Within r2SCAN+rVV10, the etch step (*Si)GeF3 + HF(g) + H2O(g) → *SiH + GeF4(g) + H2O(g) (HF breaking the last Ge-Si back bond, with H2O as the proton's relay; once the site has reacted with 2 HF) on dimerized Si0.5Ge0.5(100)-(2×1) with all dimer atoms singly capped by hydrogen (at the Ge that starts bonded to F at 1.73, F at 1.75, F at 1.75 and Si at 2.39 Å, whose 2.39 Å bond breaks, 1.22 nm² cell) (remark: one random arrangement of the alloy) is found to have a Ge-F distance at the transition state (a bond that the reaction forms) of 1.83 Å, a O-H distance at the transition state (a bond that the reaction forms) of 1.00 Å, a Si-H distance at the transition state (a bond that the reaction forms) of 1.91 Å, a scissile F–H bond length in the transition structure of 1.61 angstrom, a scissile O–H bond length in the transition structure of 1.28 angstrom and a scissile Ge–Si bond length in the transition structure of 2.99 angstrom.